Calculated properties

We ran r2SCAN on BiCuTeO6 (No. 7) (remark: elastically unstable) and found that its density is 7.35 g/cm³.

We ran r2SCAN on V6PdAs (Pm-3) and found that its permittivity at 633 nm (ε1) is -12 and its permittivity at 633 nm (ε2) is 33.

We ran r2SCAN with spin–orbit coupling on Na2MgPt2O6 (No. 12) and found that its r2SCAN gap with the coupling is 2.31 eV.

We ran r2SCAN on Ba3In2TeO9 (No. 71) and found that its bulk over shear modulus is 1.77, its longitudinal sound speed is 5.81 km/s, its transverse sound speed is 3.29 km/s, its mean sound speed is 3.66 km/s, its Debye temperature is 447 K and its minimum lattice thermal conductivity is 1.2 W/(m K).